At the r²SCAN ΔSCF on r²SCAN+rVV10 geometries level, a surface Ni atom (bonded to H and 4 Si; 0.1 Å above the adsorbate-free surface's top heavy atom; one of 2 alike) beside reacted SiH(NMe2)3 (split into C6H18N3Si (on Si) and H (on Ni)) on clean (010)-oriented NiSi surface (Pnma convention, b shorter than a and c) (at a coverage of 0.89/nm²) (remark: its lab check passed, but had no case like this; the thin slab distorts; the surface is metastable, as it has a lower form; other products may be lower) shows a Ni 2p3/2 binding energy shift relative to the substrate peak of -0.64 eV, a Ni 2p3/2 initial-state shift vs. the substrate line of -0.63 eV and a final-state contribution to the Ni 2p3/2 core-level shift relative to the substrate peak of -0.01 eV. At the LC-ωPBE-D3(BJ)/SMD//B3LYP-D4 level, the oxidation of the Si-Si linkage in Si(SiH3)F2-SiH3 (a molecular model of silicon) in aqueous media with Br2 as the oxidant (oxidation in a single elementary step, 1 molar etchant, 3 more waters included explicitly) (remark: this method missed its lab check) shows a Gibbs free energy of the reactant complex relative to the separated reactants at 25 °C of 24.2 kJ mol⁻¹, a Gibbs energy of the transition state relative to the separated reactants (Si-O forms, Si-Br forms, Si-Si breaks, Br-Br breaks and H transfer, 25 °C) of 80.3 kJ/mol and a ΔG of the product complex vs. separated reactants (25 °C) of -323.5 kJ mol⁻¹. At the ωB97M-V//ωB97X-D3(BJ) level, the reaction Al(C2H5)3(g) + SiH4(g) → Al(C2H5)2(SiH3)(g) + C2H6(g) (remark: not checked against measurements) shows a Δ‡H at 298 K (singlet PES, referenced to separated reactants) of 122.1 kJ mol⁻¹. At the r²SCAN+rVV10 level, one H2 molecule in a-SiO2 (at the migration bottleneck of one glass model, inside a ring with 9 Si and 9 O members, centred 2.6 Å from the nearest atom before gas insertion, tightest contact 2.39 Å from guest H to host O) (remark: a learned potential made the glass; one of the path's saddles is unconfirmed, so the barrier may be too low) shows a diffusion jump length λ of 3.9 Å, a maximum net displacement of a glass atom in the jump over the barrier of 0.0 Å, a barrier height of that single hop above the higher of its two minima, at coarser numerical settings of 0.06 eV and a ΔE‡ for that one hop from the deeper to the shallower site (coarser settings) of 0.11 eV. At the r²SCAN+rVV10 level, Al0.75Sc0.25N:Zn (layered hexagonal, planarity enforced, Zn = 12.5% of cations, compensating V_N = 4.17% of N sites) (fully relaxed, single Al30Sc12Zn6N46 SQS) shows a mean Al charge state from Bader partitioning, positive for electron loss of 2.50 e, a mean Zn charge state from Bader partitioning, positive for electron loss of 1.05 e, a mean Sc charge state from Bader partitioning, positive for electron loss of 1.88 e and a mean N charge state from Bader partitioning, positive for electron loss of -2.26 e. According to HSE06 (partly with r²SCAN force constants) + T-matrix and Boltzmann transport, Al_i in cubic indium phosphide (F-43m, cubic) (defects of charge +3 at 1×10²⁰ cm⁻³, 300 K, single-mode relaxation time approximation, no scattering by free electrons or holes) (remark: the same calculation in r2SCAN missed its lab check on dopants that give free carriers; the defect's scattering is probably a little low) has a frequency below which phonons carry 50% of the heat of 0.94 THz and a MFP below which phonons contribute 50% of the lattice thermal conductivity of 880 nm. According to RPBE//rev-vdW-DF2, the reaction 1/2 [Al(N(CH3)2)3]2(g) + RuO4(g) + 11/2 H2(g) → RuAl(s) + 3 HN(CH3)2(g) + 4 H2O(g) (remark: this method missed its lab check, putting depositions too far uphill) has an electronic energy change of the reaction, ΔE of -6.70 eV, a free energy change of the reaction at 200 °C, 1 bar of each gas of -6.61 eV, a free energy change of the reaction at 300 °C, 1 bar of each gas of -6.79 eV and a free energy change of the reaction at 400 °C, 1 bar of each gas of -6.94 eV. According to HSE06 (relaxed in HSE06), one added water molecule (whole or as two hydroxyls) in amorphous In-Ga oxide (In:Ga = 3:1) (Fermi level at the conduction band minimum, against water vapour) (remark: a learned potential made the glass; not checked against measurements, and a related check on crystals missed; without dispersion) has a standard deviation over sites beside voids of the formation energy (charge 0, as two hydroxyls) of 0.33 eV and a standard deviation over sites beside voids of the formation energy (charge 0, as a whole molecule) of 0.25 eV. According to LAK on r²SCAN geometries, a Ga atom (bonded to 4 O; 2.32 Å from the defect) at an O vacancy holding one H (charge +1; as H on metal; the missing O was bonded to 3 Ga; nearest metals Ga at 1.8 Å, Ga at 2.0 Å, Ga at 2.3 Å, Ga at 3.3 Å and Zn at 3.4 Å) in a-GaZnO (Ga:Zn = 2:1) (remark: such values missed their lab check; a learned potential made the glass; the sign means little, as η is near 1) has a C_Q(⁷¹Ga) of 27.2 MHz. According to r²SCAN ΔSCF on r²SCAN+rVV10 geometries, a C atom (in C3H7Cl2Si; bonded to 2 H and 2 C) of reacted Si(nPr)Cl3 (split into C3H7Cl2Si (on O) and Cl (on Mo)) on p(2×1)-O/Mo(110) (0.5 ML, threefold hollow) (at a coverage of 0.89/nm²) (remark: its lab check passed, but had no case like this; other products may be lower) has an E_B(C 1s) (E_F = 0, calibrated to one experimental line) of 284.63 eV. According to DD-PBE0, interstitial O in amorphous InGaZnO4 (cooled at 3 K/ps) (at a site where it rests at charge 0 as a peroxide ion, with O bonded to In at 2.19 Å, In at 2.22 Å, Zn at 2.26 Å, and O bonded to Ga at 2.10 Å, Zn at 2.11 Å) (remark: a learned potential made the glass; not checked against measurements, and a related check on crystals missed; one site in one model) has a (0/-2) defect level below the bottom of the conduction band of 1.49 eV and a (0/-2) defect level above the top of the valence band of 2.18 eV. According to scalar-relativistic r²SCAN, the F–Ca pair (neutral atoms, isolated) (lowest-lying state found, unrestricted orbitals) has a number of spin-up minus spin-down electrons with the atoms 0.4 Å apart of 3, a number of spin-up minus spin-down electrons with the atoms 0.45 Å apart of 3, a number of spin-up minus spin-down electrons with the atoms 0.5 Å apart of 3, a number of spin-up minus spin-down electrons with the atoms 0.7 Å apart of 1, a number of spin-up minus spin-down electrons with the atoms 0.8 Å apart of 1 and a number of spin-up minus spin-down electrons with the atoms 0.9 Å apart of 1. According to optB88-vdW//rev-vdW-DF2, the decomposition of H2O* to OH* + H* on the (0001) surface of ruthenium precovered with ethylbenzene at 1.3 molecules per square nanometer (1.59 nm² cell, PhEt: ethylbenzene) (remark: the same calculation in rev-vdW-DF2 missed its lab check on clean surfaces' barriers) has an E_a from the adsorbed reactant of 0.62 eV and a reverse reaction barrier with respect to separately adsorbed products of 1.09 eV. According to HSE06, a regular Al-O bond near the interface of amorphous Al2O3 on amorphous InGaZnO4 (0.3 Å into the amorphous InGaZnO4 from interface 1, total charge 0, reaction: among the atoms of Al-O + HF, a step that breaks In-O, In-O, In-O, In-O, In-O, O-Al and O-H and forms In-F, In-O, In-O, In-O, In-O, O-Al and O-H) (remark: one path at one site in one model; a more direct path may be much lower; may include a change elsewhere in the stack; not checked against measurements) has an E_TS relative to neutral site + HF(g) of 1.24 eV. According to PBEsol ΔSCF on HSE06 geometries, the mean line of the regular O atoms inside the amorphous HfO2 in a stack of a-La2O3 on a-HfO2 (remark: one small model of the interface; includes this model's interface dipole) has a ΔE_B(O 1s) referenced to the average line position inside the a-La2O3 layer of 1.29 eV. At the HSE06 level, interstitial C inside the layer in free-standing monolayer 2H-MoS2 (remark: the same atoms are lower as another defect; not checked against measurements) shows a binding energy of the free neutral atom to the sheet (positive if bound) of 2.63 eV. At the r²SCAN+rVV10 level, Ta_3 on unpassivated Si(100) p(2×2) (buckled-dimer reconstruction) (most favorable stacked or standing-up configuration) (remark: an atom lies within the surface) shows a minimum Ta–Ta distance within the cluster of 2.60 Å, a minimum distance to surface Si atoms of 2.45 Å, a q_B(cluster) of 1.98 e, a total Hirshfeld spin moment of the cluster of 0.3 μ_B and a cluster/support interaction energy with the isolated cluster kept at its adsorbed geometry (positive for attraction) of 11.82 eV. According to transition-state theory on ωB97M-V//r²SCAN+rVV10, the reaction N-H* + Ru(EtCp)2 → N-Ru(EtCp)* + EtCpH (Ru(EtCp)2 = bis(ethylcyclopentadienyl)ruthenium) at a full inhibitor layer of pivalic acid (bound by tBuCOOH + NH2* → C5H9O2* + NH3; 3.4 per nm²), less one molecule per cell, on amorphous Si3N4 with 4.3 NH2 and 4.3 NH per nm² (1.16 nm² cell, gas at 10 Pa) (remark: not checked against measurements; a higher saddle may lie on the way; its edge-sharing tetrahedra may be unusually reactive; one patch of a glass that a learned potential made; the slab has a lower form; with estimated vibrations) has an Arrhenius activation energy referenced to the adsorbed state at 250 °C of 4.29 eV, a log10 of the first-order rate constant for reaction of the adsorbed species, in s⁻¹, at 250 °C of -28.3, a log10 of the rate constant of the reverse reaction in s⁻¹ at 250 °C of 7.8 and a log10 γ (γ = reaction probability per collision) at 250 °C of -37.9. According to r²SCAN+rVV10//rev-vdW-DF2, CHNH_ads → HCN_ads + H_ads on aluminum-terminated Al3Ta(110) (remark: not checked against measurements) has a Δ_rE for separately adsorbed species of 0.56 eV. At the r²SCAN+rVV10 level, the reaction [C2H3O2]* + Hf(MeCp)2Me(OMe) → Me* + [C2H3O2]Hf(MeCp)2(OMe)* (Hf(MeCp)2Me(OMe) = methoxo(methyl)bis(methylcyclopentadienyl)hafnium) at a full inhibitor layer of acetic acid (bound by AcOH + OH* → C2H3O2* + H2O; 6.7 per nm²) on amorphous HfO2 surface with an OH density of 6.7 nm⁻² (in-plane cell area 1.19 nm²) (remark: not checked against measurements; one patch of a glass that a learned potential made; other bonds change too) shows a transition-state energy relative to the separated reactants of 1.04 eV, a reaction barrier from the adsorbed state of 1.92 eV and a reaction energy from the separated reactants to the adsorbed products of 0.88 eV. According to LAK with a full core hole on r²SCAN geometries, an O atom (neighbours Zn at 1.94 Å (which has 4 O), Zn at 1.99 Å (4 O), Zn at 2.00 Å (4 O), Zn at 2.22 Å (5 O)) in a-InZnO (In:Zn = 1:3) (non-defective cell, melt-quench realization 2, spectrum broadened by 1 eV, photon energies calibrated using the experimental ZnO peak) (remark: such values missed their lab check; a learned potential made the glass) has an O K-edge absorption onset at a cross section of 0.25 Mb of 531.85 eV, a center of gravity of the O K-edge absorption from 528 to 548 eV of 538.28 eV, a position of the 1st of 3 absorption peaks at the O K edge of 534.0 eV, an absorption peak position E_peak at the O K edge (peak 2 of 3) of 541.7 eV and a photon energy at the 3rd of 3 O K-edge absorption maxima of 543.8 eV. At the PBEsol + Landauer transport level, the interface between bcc Ta(110) and hcp Ru(0001) (lowest-energy of 3 small configurations, bottom to top, 9:11 surface-cell matching, strain up to 0.1%, close-packed rows rotated 5° between crystals, ~25% of atoms randomly swapped between the two interface planes) (remark: the same calculation in r2SCAN missed its lab check on sharp joins of pure metals; the mixing is imposed, and needn't be stable) shows a specific resistance (resistance × area) of 0.818 fΩ m², a mean electron reflection probability for incidence from the lower Ta of 59.4 %, a 1 − T̄ for electrons incident from the upper Ru (T̄ = mean transmission probability) of 57.5 % and a Landauer conductance per unit cross-sectional area of 0.7142 ×10¹⁵ S/m². According to CCSD(T)//ωB97X-D3(BJ), the gas-phase dipolar dissociation e⁻ + SnH2(AsH3) → SnH2⁻ + AsH3⁺ + e⁻ (remark: not checked against measurements) has a thermochemical reaction threshold ΔE(0 K) of 8.99 eV. According to r²SCAN+rVV10, the etch step *InF2 + HCl(g) → *InF2-Cl + H (on 1 O) (HCl splitting its H-Cl bond) on fluorinated bixbyite In2O3(111), with 3.4 bridging F per nm² (1.78 nm² cell) (remark: charges from the smooth valence density) has a net charge of the gas-derived atoms from Bader analysis of the adsorbed product state of 0.08 e. At the LAK level, NaHg (Cmcm) (r2SCAN structure, axes c < a < b) shows an average Fermi velocity of 8.93 ×10⁵ m/s. According to r2SCAN, Sb on a Si site at the Σ5 (310)[001] symmetric tilt grain boundary of CaF2-type NiSi2 (solute replacing Si at 1.2 Å from the GB plane, coverage of 1 atom per 0.92 nm²) (remark: not checked against measurements) has an energy of the segregated solute minus that of the solute on a substitutional site in bulk NiSi2 of -0.92 eV. According to RPBE on r²SCAN+rVV10 geometries, one Ni atom on free-standing pristine monolayer 1H-MoS2, at 4% biaxial tension (remark: the same calculation in r2SCAN+rVV10 missed its lab check) has an E_sheet + E_free atom − E_sheet+atom at the most stable site of 2.82 eV and a saddle-point energy for permeation relative to the free atom of -0.51 eV. At the HSE06 + Boltzmann transport with a constant mean free path level, SrCu (P6_3/mmc, hexagonal) (crystal structure from r2SCAN) (remark: not checked against measurements; without dispersion, so weakly bound layers or chains may lie too far apart) shows a transverse orbital magnetoresistance Δρ/ρ at Bλ = 100 T nm (averaged over three axes) of 3.3 %, a transverse orbital magnetoresistance Δρ/ρ at Bλ = 1000 T nm (averaged over three axes) of 74 %, an orbital magnetoresistance with field parallel to current (average of three axes, B times mean free path = 100 T nm) of 1.2 % and an orbital magnetoresistance with field parallel to current (average of three axes, B times mean free path = 1000 T nm) of 23 %. According to r2SCAN, a-Al2O3/a-InGaZn4O7 interface with a nearby oxygen vacancy (0.2 Å into the amorphous Al2O3 from interface 1, total charge 0, reaction: the O vacancy + H2 → 2 H on its cations) (remark: one path at one site in one model; not checked against measurements) has an initial-state energy relative to the isolated neutral site and gas-phase H2 of 0.83 eV, an E_TS relative to neutral site + H2(g) of 1.42 eV and an E_FS − E(site⁰) − E(H2, gas) of 0.00 eV. According to r²SCAN+rVV10//rev-vdW-DF2, the decomposition of surface-bound CH2CHCH2O to surface-bound CH2CHCH2 and oxygen adatom on Cu(111) (remark: not checked against measurements) has a Δ_rE for separately adsorbed species of 0.09 eV. At the HSE06 ΔSCF level, a Si atom (bonded to 1 O at 1.67 Å and 3 Si at 2.34 to 2.43 Å; 3.1 Å into the Si from the interface) in a stack of (110)Si/SiO2 structure (model no. 2) (remark: atoms' shifts narrowly missed their lab check; one small model of the interface; the frozen core made Si's shifts 12% too large in test molecules) shows a Si 2p XPS peak shift towards higher binding energy from the average position inside the elemental silicon of 1.00 eV. According to harmonic transition-state theory on rev-vdW-DF2, the reaction Ta((CH3)3CN)(N(CH3)2)3(NH)* → Ta((CH3)3CN)(HN(CH3)2)(N(CH3)2)2N* on N-terminated ε-TaN(10-11) (remark: this method missed its lab check on barriers) has a decadic logarithm of the forward rate coefficient in s⁻¹ at 200 °C of 0.4, a decadic logarithm of the forward rate coefficient in s⁻¹ at 300 °C of 2.5, a decadic logarithm of the forward rate coefficient in s⁻¹ at 400 °C of 4.0 and a log10(k_−1/s⁻¹), reverse step, T = 300 °C of 3.8.